GeBiSbTe4 [C2/m], 2D form, 1-layer-thick film / r2SCAN+rVV10 / mean distance to the nearest neighbour: 2.984 Å / height between the outermost atoms: 10.96 Å / lattice constant a: 4.284 Å / lattice constant b: 7.434 Å
(100)-oriented GaVHf surface [P4/nmm], 3.7 Å thick film / r²SCAN / mean distance to the nearest neighbour: 2.566 Å / distance between the film's outermost nuclei: 2.293 Å / shortest distance between two atoms: 2.420 Å
(001)-oriented NiRhY4 surface [C2/c], 10.1 Å thick film / r²SCAN / mean distance to the nearest neighbour: 2.699 Å / distance between the film's outermost nuclei: 8.652 Å / shortest distance between two atoms: 2.576 Å
Pb4GeTe5 [I4], (110) surface, 14.2 Å film / HSE06 / mean distance to the nearest neighbour: 2.978 Å / distance between the film's outermost nuclei: 12.56 Å / shortest distance between two atoms: 2.774 Å